Compound	Symmetry	Functional	Result
SrHfF₆	Fm3̄m	r²SCAN	nearest neighbours (Hf–F) 2.00 Å; nearest neighbours (Sr–F) 2.42 Å
Sr₄PdAg₃	Pmm2	r²SCAN	nearest neighbours (Ag–Ag) 2.86 Å; nearest neighbours (Pd–Ag) 2.86 Å; nearest neighbours (Sr–Pd) 3.21 Å; nearest neighbours (Sr–Ag) 3.24 Å
Ca₅(AsO₄)₃(O₂)	P6₃/m	r²SCAN	nearest neighbours (O–O) 1.31 Å; nearest neighbours (As–O) 1.67 Å; nearest neighbours (Ca–O) 2.34 Å
Ra₂CaPuO₆	C2/m	r2SCAN+U	nearest neighbours (Pu–O) 2.07 Å; nearest neighbours (Ca–O) 2.32 Å; nearest neighbours (Ra–O) 2.87 Å
Ni₂Ga₂Sn	P3̄m1	r²SCAN	nearest neighbours (Ni–Ga) 2.37 Å; nearest neighbours (Ni–Sn) 2.55 Å
BaRhNp₂S₄	Cmcm	r²SCAN	nearest neighbours (Rh–S) 2.36 Å; nearest neighbours (Np–S) 2.73 Å; nearest neighbours (Ba–S) 3.08 Å
Sr₄Au₅Ge₃	Cm	r²SCAN	nearest neighbours (Au–Ge) 2.61 Å; nearest neighbours (Au–Au) 2.80 Å; nearest neighbours (Sr–Au) 3.13 Å; nearest neighbours (Sr–Ge) 3.21 Å
SrPtAs₂	P2/m	r²SCAN	nearest neighbours (Pt–As) 2.50 Å; nearest neighbours (Sr–As) 3.09 Å
K₄RuH₆	R3̄c	r²SCAN	nearest neighbours (Ru–H) 1.76 Å; nearest neighbours (K–H) 2.64 Å
PdGeSe₄	P2/m	r2SCAN+rVV10	nearest neighbours (Pd–Se) 2.50 Å; nearest neighbours (Ge–Se) 2.51 Å
Sc₂ZrRh₅Si₂	P4/mbm	r²SCAN	nearest neighbours (Rh–Si) 2.38 Å; nearest neighbours (Sc–Si) 2.71 Å; nearest neighbours (Zr–Rh) 2.76 Å
C₂₂H₂₄CuN₆O₁₀	P1̄	r2SCAN+rVV10	nearest neighbours (Cu–O) 1.96 Å